DFT results

Compound, Space group, Case, Functional, Remark, Result
amorphous Al2O3 on (-201) β-Ga2O3, -, O atom (bonded to 1 Al at 1.99 Å and 3 Ga at 2.02 to 2.06 Å; 2.6 Å from the defect's centre; 1.2 Å into the β-Ga2O3 from the interface) at an O vacancy (charge 0; 3.1 Å into the β-Ga2O3 from the interface) in a stack, HSE06 ΔSCF, atoms' shifts narrowly missed their lab check; one small model of the interface; the glass has partly ordered, ΔEB(O 1s) relative to the mean line in defect-free β-Ga2O3 -0.04 eV
pristine copper (111) substrate, -, "O atom (bonded to O, and to 2 Cu of the surface) of intact adsorbed HO2, coverage 1.14 per nm²", PBEsol ΔSCF on r2SCAN+rVV10 geometries, "not checked against measurements; at best metastable, as a reacted form is lower", XPS chemical shift of O 1s vs. O bonded to 2 H in H2O(g) (adsorbate-free surface work function added) -4.11 eV
baddeleyite-type hafnium oxide, -, "Y_Hf–Lu_Hf pair, charge 0, atom: O with 1 O at 1.50 Å, 1 Hf at 2.20 Å, 1 Lu at 2.20 Å and 1 Y at 3.02 Å, 2.2 Å from the defect", HSE06 ΔSCF on r2SCAN geometries, such values missed their lab check, O 1s XPS chemical shift vs. the equivalent site in the defect-free crystal 2.65 eV; ΔEB(O 1s) relative to the perfect-crystal O site average 2.39 eV
SiO2/Si(001) stack, -, O atom (bonded to 2 Si at 1.64 Å with an angle of 145°; 5.0 Å from the defect's centre; 0.7 Å into the Si from the interface) at P on Si's site with added H (charge 0; 3.2 Å into the Si from the interface) in a stack, r2SCAN ΔSCF on HSE06 geometries, atoms' shifts narrowly missed their lab check; one small model of the interface; includes this model's interface dipole, O 1s binding energy shift relative to the average inside the defect-free amorphous SiO2 -1.31 eV
"a-Si2N2O with 1.7 NH2/nm², 3.4 OH/nm² and 3.4 NH/nm²", -, "O atom (bonded to N and Si of the surface) of adsorbed atomic O, coverage 0.85 per nm²", PBEsol ΔSCF on r2SCAN+rVV10 geometries, "not checked against measurements; one small patch, and a learned potential made the glass; the surface is metastable, as it has a lower form; a bond of the surface opens", ΔEB(O 1s) relative to O bound to 2 H in H2O(g) -2.76 eV
"hydroxylated anatase TiO2(001), with 4.7 terminal OH per nm²", -, "O atom (in CH3O; bonded to C, and to Ti of the surface; accepting an H bond from O) of the adsorbed product of the step OH* + MeOH → OMe* + H2O, coverage 0.78 per nm²", PBEsol ΔSCF on r2SCAN+rVV10 geometries, not checked against measurements; the real surface's full reconstruction is left out; the product may have lower forms, O 1s CLS (ref. O bonded to H and C in MeOH gas) -2.10 eV
a-La2O3/a-HfO2 stack, -, O atom (bonded to 3 La at 2.31 to 2.36 Å; 3.9 Å from the defect's centre; 6.3 Å into the amorphous La2O3 from the interface) at an O vacancy (charge +2; 3.5 Å into the amorphous La2O3 from the interface) in a stack, r2SCAN ΔSCF on HSE06 geometries, atoms' shifts narrowly missed their lab check; one small model of the interface; includes a wider rearrangement of the stack, O 1s chemical shift relative to the same atom in the absence of the defect 0.25 eV
low-cristobalite SiO2 (101) facet terminated by single silanols at 4.9/nm², -, "O atom (in ClOV; bonded to V; accepting an H bond from O) of the adsorbed product of the step O-VOCl2* + H → O-VOCl* + HCl (earlier: VOCl3 binds at O-H and loses Cl as HCl), coverage 0.61 per nm²", r2SCAN ΔSCF on r2SCAN+rVV10 geometries, not checked against measurements; the product may have lower forms, O 1s core-electron binding energy shift (ΔCEBE) relative to O bound to V in an isolated VOCl3 molecule -1.68 eV; initial-state contribution to the oxygen 1s chemical shift from oxygen bonded to vanadium in VOCl3 vapour -1.20 eV; screening contribution to the O 1s binding energy shift with respect to O bound to V in gaseous VOCl3 -0.48 eV
amorphous GaZnO_x (Ga/Zn = 1/1), -, "O atom (neighbours Ga at 1.87 Å (which has 4 O), Ga at 1.93 Å (3 O), Zn at 2.10 Å (4 O); 2.94 Å from the defect) at an O vacancy (charge 0; the missing O was bonded to 2 Ga and 1 Zn; nearest metals Ga at 1.2 Å, Ga at 1.6 Å, Zn at 2.1 Å, Zn at 2.8 Å and Ga at 3.2 Å)", r2SCAN ΔSCF, not checked against measurements; a learned potential made the glass, ΔBE(O 1s) relative to the O mean in the defect-free film 0.00 eV
bare hexagonal La2O3(0001), -, "surface O atom (bonded to 4 La; 1.1 Å below the adsorbate-free surface's top heavy atom) beside reacted EtSH (split into C2H5S (on La) and H (on O)), coverage 0.83 per nm²", PBEsol ΔSCF on r2SCAN+rVV10 geometries, "its lab check passed, but had no case like this; the substrate's O line converged slowly; other products may be lower; a little less sure, as it converged slowly", O 1s binding energy shift relative to the substrate peak -0.25 eV
antiferrodistortive strontium titanate, -, "Sc_Ti–Sc_Ti pair, charge 0, atom: O with 2 Sc at 1.98 to 2.02 Å and 2 Sr at 2.47 to 2.56 Å, 2.0 Å from the defect", HSE06 ΔSCF on r2SCAN geometries, such values missed their lab check, O 1s XPS chemical shift vs. the equivalent site in the defect-free crystal -0.51 eV; ΔEB(O 1s) relative to the perfect-crystal O site average -0.52 eV
HfO2 (amorphous) contacted on both sides by TiN(001), -, O atom (bonded to 3 Hf at 1.97 to 2.28 Å; 2.5 Å from the defect's centre; 4.2 Å into the amorphous HfO2 from the electrode's outer plane) at an O vacancy (2.2 Å into the amorphous HfO2 from the electrode's outer plane) in a stack, r2SCAN ΔSCF, "atoms' shifts narrowly missed their lab check; one small model of the interface; the stack has a lower, rebuilt form; includes a wider rearrangement of the stack; atoms move off their sites; the shift's zero is unsure by a few tenths of an eV", O 1s CLS vs. the mean BE 3–5.5 Å from the metal in defect-free a-HfO2 0.46 eV
HZO, "Pc, #7", "V_O–La_Hf pair, polar orthorhombic phase, Hf and Zr in alternate (001) planes, charge +1, on the O site with 2 Hf at 2.04 to 2.13 Å and 1 Zr at 2.17 Å, atom: O with 2 Zr at 2.11 to 2.24 Å, 1 Hf at 2.15 Å and 1 La at 2.44 Å, 2.4 Å from the defect", PBEsol ΔSCF on r2SCAN geometries, such values missed their lab check, O 1s XPS chemical shift vs. the equivalent site in the defect-free crystal -0.27 eV; ΔEB(O 1s) relative to the perfect-crystal O site average -0.04 eV
Al2O3/4H-SiC(0001) interface, -, O atom (bonded to 1 H at 0.96 Å and 2 Al at 1.82 to 1.98 Å; bonded to the added H; 3.2 Å into the amorphous Al2O3 from the interface at the Si face (0001) of 4H-SiC) at interstitial H (charge +1; 4.0 Å into the amorphous Al2O3 from the interface at the Si face (0001) of 4H-SiC) in a stack, r2SCAN ΔSCF on HSE06 geometries, atoms' shifts narrowly missed their lab check; one small model of the interface, O 1s chemical shift relative to the same atom in the absence of the defect 3.56 eV
SiO2 on Si0.75Ge0.25(001) strained to Si, -, "added O atom (bonded to 1 H at 0.96 Å and 1 Si at 1.64 Å with an angle of 119°; 0.6 Å into the amorphous SiO2 from the interface) at a Si dangling bond (backed by two Si and one Ge, a model of the Pb1 centre) with added OH (charge 0; 0.2 Å into the amorphous SiO2 from the interface) in a stack", HSE06 ΔSCF, atoms' shifts narrowly missed their lab check; one small model of the interface; the alloy is an ordered stand-in, O 1s binding energy shift relative to the average inside the defect-free amorphous SiO2 -1.52 eV
"TiN(111), with a full layer of NH in the places of the next N", -, "O atom (bonded to Ti of the surface) of adsorbed atomic O, coverage 1.08 per nm²", PBEsol ΔSCF on r2SCAN+rVV10 geometries, not checked against measurements; an idealized termination; a bond of the surface opens, XPS chemical shift of O 1s vs. O bonded to 2 H in H2O(g) (adsorbate-free surface work function added) -8.19 eV
amorphous In-Ga-Zn oxide (In:Ga:Zn = 3:2:1), -, "O atom (of a hydroxyl; neighbours In at 2.21 Å (which has 6 O), In at 2.22 Å (5 O), In at 2.55 Å (4 O); H at 0.969 Å; 0.97 Å from the defect) at interstitial H (charge -1; as a hydroxyl; nearest metals In at 2.6 Å, Ga at 2.6 Å, In at 2.6 Å, In at 2.6 Å and Ga at 2.9 Å)", r2SCAN ΔSCF, "a learned potential made the glass; it may ionize in a larger cell; metals trap two of the electrons, and in HSE06 such forms are almost never as stable as charge +1; without the cell's charged background, about 0.2 eV higher per unit of positive charge", ΔBE(O 1s) relative to the O mean in the defect-free film 0.92 eV
amorphous HfO2 on amorphous InGa3Zn2O8, -, "O atom (bonded to 1 H at 0.96 Å, 1 Zn at 1.99 Å, 1 In at 2.17 Å and 1 Hf at 2.36 Å; bonded to the added H; 0.1 Å into the amorphous InGa3Zn2O8 from the interface) at a Ga vacancy with added 2 H (charge +2; spin moment 1 μB; 2.3 Å into the amorphous InGa3Zn2O8 from the interface) in a stack", r2SCAN ΔSCF on HSE06 geometries, atoms' shifts narrowly missed their lab check; one small model of the interface; the mean of any spin-split line; includes a wider rearrangement of the stack; an unsure alignment; atoms move off their sites; the passivant doesn't stay bonded at the defect, O 1s binding energy shift relative to the average inside the defect-free amorphous InGa3Zn2O8 1.64 eV
SiO2/GaN system (polar GaN orientations), -, O atom (bonded to 2 Si at 1.61 Å with an angle of 173°; 3.1 Å from the defect's centre; 2.5 Å into the amorphous SiO2 from the interface at the Ga face (0001) of GaN) at a Ga dangling bond (backed by three N) with added F (charge 0; at the interface at the Ga face (0001) of GaN) in a stack, r2SCAN ΔSCF on HSE06 geometries, atoms' shifts narrowly missed their lab check; one small model of the interface, O 1s binding energy shift relative to the average inside the defect-free amorphous SiO2 -0.68 eV
amorphous InGaO_x (In/Ga = 1/1), -, "O atom (neighbours Ga at 1.85 Å (which has 5 O), In at 2.19 Å (3 O), In at 2.27 Å (5 O), In at 2.33 Å (6 O); 2.75 Å from the defect) at an O vacancy holding one H (charge +1; as H on metal; the missing O was bonded to 3 In and 1 Ga; nearest metals In at 2.5 Å, In at 2.5 Å, In at 2.7 Å, Ga at 2.7 Å and In at 3.0 Å)", HSE06 ΔSCF on r2SCAN geometries, "not checked against measurements; a learned potential made the glass; includes a lasting rearrangement of the glass; without the cell's charged background, about 0.2 eV higher per unit of positive charge", ΔBE(O 1s) relative to the O mean in the defect-free film 0.42 eV
amorphous In-Zn oxide (In:Zn = 1:1), -, "O atom (of a hydroxyl; neighbours Zn at 1.93 Å (which has 4 O), Zn at 1.94 Å (4 O); H at 0.980 Å; 0.98 Å from the defect) at interstitial H (charge -1; as a hydroxyl; nearest metals Zn at 2.5 Å, Zn at 2.6 Å, Zn at 2.7 Å, In at 2.9 Å and Zn at 3.2 Å)", HSE06 ΔSCF on r2SCAN geometries, "a learned potential made the glass; it may ionize in a larger cell; metals trap two of the electrons, and in HSE06 such forms are almost never as stable as charge +1; without the cell's charged background, about 0.2 eV higher per unit of positive charge", ΔBE(O 1s) relative to the O mean in the defect-free film 0.85 eV
amorphous HfO2 on amorphous In2O3, -, "O atom (bonded to 1 N at 1.38 Å, 1 Hf at 2.16 Å and 1 In at 2.32 Å; bonded to the added N; 0.9 Å into the amorphous In2O3 from the interface) at an O vacancy with added N (charge +4; spin moment 1 μB; 0.3 Å into the amorphous In2O3 from the interface) in a stack", HSE06 ΔSCF, atoms' shifts narrowly missed their lab check; one small model of the interface; the mean of any spin-split line; includes a wider rearrangement of the stack; atoms move off their sites, O 1s binding energy shift relative to the average inside the defect-free amorphous In2O3 2.90 eV
a-Al2O3/a-In3GaZn2O8 stack, -, O atom (bonded to 2 Zn at 1.92 to 2.20 Å and 2 In at 2.19 Å; 2.5 Å from the defect's centre; 3.2 Å into the amorphous In3GaZn2O8 from the interface) at an O vacancy (charge +2; 5.2 Å into the amorphous In3GaZn2O8 from the interface) in a stack, r2SCAN ΔSCF on HSE06 geometries, atoms' shifts narrowly missed their lab check; one small model of the interface; includes a wider rearrangement of the stack, O 1s chemical shift relative to the same atom in the absence of the defect 0.71 eV
magnesium oxide, -, "Li_Mg–Al_Mg pair, charge 0, atom: O with 1 Al at 1.93 Å, 4 Mg at 2.06 to 2.22 Å and 1 Li at 2.18 Å, 1.9 Å from the defect", HSE06 ΔSCF on r2SCAN geometries, such values missed their lab check, ΔEB(O 1s) relative to the perfect crystal 0.08 eV
Al2O3/GaN(0001), -, O atom (bonded to 3 Al at 1.72 to 1.87 Å; 3.0 Å from the defect's centre; 2.9 Å into the amorphous Al2O3 from the interface at the Ga face (0001) of GaN) at interstitial H (charge -1; 4.2 Å into the amorphous Al2O3 from the interface at the Ga face (0001) of GaN) in a stack, r2SCAN ΔSCF on HSE06 geometries, atoms' shifts narrowly missed their lab check; one small model of the interface; the glass has partly ordered, O 1s binding energy shift relative to the average inside the defect-free amorphous Al2O3 -1.12 eV
Pt(111)/a-HfO2/Pt(111), -, added O atom (bonded to 4 Pt at 2.00 to 2.07 Å; 2.9 Å into the electrode from the electrode's outer plane) at interstitial O (2.9 Å into the electrode from the electrode's outer plane) in a stack, LAK ΔSCF on r2SCAN geometries, "atoms' shifts narrowly missed their lab check; one small model of the interface; the stack has a lower, rebuilt form; includes a wider rearrangement of the stack; the shift's zero is unsure by a few tenths of an eV; includes this model's interface dipole", O 1s CLS vs. the mean BE 3–5.5 Å from the metal in defect-free a-HfO2 1.10 eV
amorphous InGaZnO_x (In/Ga/Zn molar ratio 4/1/1), -, "O atom (of a hydroxyl; neighbours In at 2.20 Å (which has 6 O), In at 2.32 Å (6 O); H at 0.980 Å; 0.98 Å from the defect) at interstitial H (charge -1; as a hydroxyl; nearest metals In at 2.5 Å, In at 2.7 Å, In at 2.8 Å, In at 3.2 Å and In at 3.3 Å)", LAK ΔSCF on r2SCAN geometries, "a learned potential made the glass; metals trap two of the electrons, and in HSE06 such forms are almost never as stable as charge +1; includes a lasting rearrangement of the glass; without the cell's charged background, about 0.2 eV higher per unit of positive charge", ΔBE(O 1s) relative to the O mean in the defect-free film 0.66 eV
amorphous InZnO_x (In/Zn = 2/1), -, "O atom (of a hydroxyl; neighbours In at 2.20 Å (which has 5 O), In at 2.32 Å (6 O), In at 2.41 Å (6 O); H at 1.027 Å; 1.03 Å from the defect) at an O vacancy holding two H (charge +2; as one H on metal and a hydroxyl; the missing O was bonded to 2 In and 2 Zn; nearest metals Zn at 2.2 Å, In at 2.2 Å, Zn at 2.3 Å, In at 2.6 Å and In at 2.9 Å)", LAK ΔSCF on r2SCAN geometries, "a learned potential made the glass; includes a lasting rearrangement of the glass; without the cell's charged background, about 0.2 eV higher per unit of positive charge", ΔBE(O 1s) relative to the O mean in the defect-free film 1.29 eV
a-HfO2/a-In3GaZn2O8 stack, -, "O atom (bonded to 1 H at 1.00 Å, 2 Hf at 2.12 to 2.56 Å and 1 Zn at 2.17 Å; bonded to the added H; 1.0 Å into the amorphous HfO2 from the interface) at Al on In's site with added H (charge +1; 0.6 Å into the amorphous In3GaZn2O8 from the interface) in a stack", PBEsol ΔSCF on HSE06 geometries, atoms' shifts narrowly missed their lab check; one small model of the interface, O 1s chemical shift relative to the same atom in the absence of the defect 1.57 eV; initial-state contribution to the O 1s core-level shift relative to the same atom without the defect 1.00 eV; final-state relaxation contribution to the O 1s BE shift vs. the same atom with no defect 0.57 eV
nitrided SiO2 on the polar faces of 4H-SiC, -, O atom (bonded to 2 Si at 1.59 to 1.60 Å with an angle of 139°; 4.8 Å from the defect's centre; 3.5 Å into the amorphous SiO2 from the interface at the C face (000-1) of 4H-SiC) at an O vacancy (charge 0; 4.3 Å into the amorphous SiO2 from the interface at the C face (000-1) of 4H-SiC) in a stack, PBEsol ΔSCF on HSE06 geometries, atoms' shifts narrowly missed their lab check; one small model of the interface, O 1s chemical shift relative to the same atom in the absence of the defect 0.00 eV; initial-state contribution to the O 1s core-level shift relative to the same atom without the defect 0.01 eV; final-state relaxation contribution to the O 1s BE shift vs. the same atom with no defect -0.01 eV
amorphous InGaO_x (In/Ga = 1/2), -, "O atom (neighbours Ga at 1.85 Å (which has 4 O), Ga at 1.88 Å (4 O), Ga at 1.97 Å (5 O); 2.89 Å from the defect) at interstitial H (charge -1; as H on metal; nearest metals Ga at 1.7 Å, In at 1.9 Å, Ga at 3.0 Å, Ga at 3.3 Å and In at 3.3 Å)", r2SCAN ΔSCF, "not checked against measurements; a learned potential made the glass; usually not the lowest form at this charge; without the cell's charged background, about 0.2 eV higher per unit of positive charge", ΔBE(O 1s) relative to the O mean in the defect-free film 0.43 eV
gallium arsenide, -, "O_As–As_Ga pair, charge -1, atom: O with 2 Ga at 1.89 Å, part of the defect", HSE06 ΔSCF on r2SCAN geometries, such values missed their lab check; one k-point can split like atoms by about 0.3 eV, O 1s XPS chemical shift vs. O on the As site (q = +1) -1.56 eV